A Cu–Hf defect pair (Cuᵢ–Hf_Si) in α-quartz SiO₂ (P3₂21, trigonal) (charge 0, spin 1/2, about C1 symmetry, nucleus: O with 1 Si at 1.59 Å and 1 Hf at 1.98 Å, 2.56 Å from the atom with the most spin) was studied in r2SCAN on HSE06 geometries (remark: this charge is never the stable one), where its quadrupole coupling eQVzz/h of ¹⁷O equals -2.48 MHz and its net spin on the atom (in its Voronoi cell) equals 0.107 electrons.

F on O's site next to Sc on Hf's site in HfO2 (Pca21) (charge +1, spin 1/2, on the O site with 3 Hf at a mean 2.10 Å, about C1 symmetry, nucleus: O with 2 Hf at 2.14 to 2.24 Å and 1 Sc at 2.27 Å, with the most spin) was studied in HSE06 (remark: a lower, rearranged state exists; the electron may be partly the host's own), where its principal ¹⁷O hyperfine value (smallest in size) equals 72.6 MHz, its principal ¹⁷O hyperfine value (middle in size) equals 73.8 MHz, its principal ¹⁷O hyperfine value (largest in size) equals -290 MHz and its core-polarization part of the isotropic ¹⁷O hyperfine coupling equals 103 MHz.

A Zn–N defect pair (Zn_Al–N_O) in corundum (Al₂O₃) (charge 0, spin 1, about C1 symmetry, nucleus: O with 4 Al at 1.85 to 2.03 Å, 2.7 Å from the atom with the most spin) was studied in r2SCAN on HSE06 geometries, where its quadrupole coupling eQVzz/h of ¹⁷O equals 2.09 MHz and its net spin on the atom (in its Voronoi cell) equals 0.044 electrons.

The band of the antisymmetric deformation of CH3 bonded to N (the higher in wavenumber of 2 such; one mode per cell) at the reacting site after the step Si-H* + Hf(NEtMe)4 → Si-NEtMe* + HfH(NEtMe)3 on hydrogen-terminated silicon (100)-(2×1) with one hydrogen atom at each end of every dimer (simulation cell of 1.2 nm²) was studied in r2SCAN+rVV10 (remark: not checked against measurements; the product may have lower forms), where its infrared intensity (per cell, field normal to the surface) equals 0.0 km/mol.

Ga on Al's site next to a vacancy of N in wurtzite AlN (P63mc) (charge -2, spin 1/2, about Cs symmetry, nucleus: Ga with 3 N at 2.03 to 2.06 Å, part of the defect, 2.75 Å from the atom with the most spin) was studied in PBEsol on HSE06 geometries, where its quadrupole coupling eQVzz/h of ⁶⁹Ga equals -27.8 MHz and its net spin on the atom (in its Voronoi cell) equals 0.053 electrons.

A Hf–C defect pair (Hf_Ga–C_O) in monoclinic Ga₂O₃ (most favourable atomic arrangement for each defect charge) was studied in HSE06 (remark: the pair may not be bound; its two charges lie on unlike sites or axes; not checked against measurements), where its transition level above valence band (+1/-1) equals 3.22 eV, its pressure coefficient of the transition level's height above the valence band (+1/-1) equals 18 meV/GPa and its pressure coefficient of the transition level's depth below the conduction band (+1/-1) equals 28 meV/GPa.